First-principles data

With optB86b-vdW, we obtain for (NO2)8NbSb7F48 (space group Immm) a formation energy of -1.76 eV/atom.
With DFT-r2SCAN, we obtain for potassium gold antimonide (K2AuSb) (space group Cmcm) a formation energy of -0.62 eV/atom.
Calculations on platinum telluride (Pt5Te4) (space group P21/c) with DFT (LDA) yield a formation energy of -0.29 eV/atom.
With DFT-r2SCAN, we obtain for Y3SbO7 (space group Cmcm) a formation energy of -3.25 eV/atom.